{"compound": "magnesium diffusion along the Σ5 (310)[001] symmetric tilt grain boundary in fcc copper", "method": "PBEsol", "remark": "the same calculation in r2SCAN missed its lab check; may depend on the cell's width", "magnesium interstitial or interstitialcy migration barrier in the [001] direction [eV]": 1.44}
{"compound": "Mg diffusion along the Σ5 (310)[001] symmetric tilt grain boundary in bcc Mo", "method": "PBEsol", "remark": "the same calculation in r2SCAN missed its lab check; may depend on the cell's width", "magnesium interstitial or interstitialcy migration barrier in the [001] direction [eV]": 0.98, "magnesium interstitial or interstitialcy migration barrier in the [1-30] direction [eV]": 0.98}